At the r2SCAN+rVV10 level, BeHfTe [Cmcm] shows a volume of 20 Å³ per atom.

According to HSE06, as a correction to r2SCAN+rVV10, Ba₂Bi₂O₅(1 0 0) [P2₁/c] has an ionisation energy by HSE06 of 5.32 eV and an electron affinity by HSE06 of 2.43 eV.